[r2SCAN] Mn at the Σ5 (310)[001] symmetric tilt grain boundary in fcc Cu, one solute atom per 0.81 nm² (remark: this method missed its lab check): E_seg at the most favorable segregation site, relative to a substitutional site in bulk Cu (negative if bound) = -0.56 eV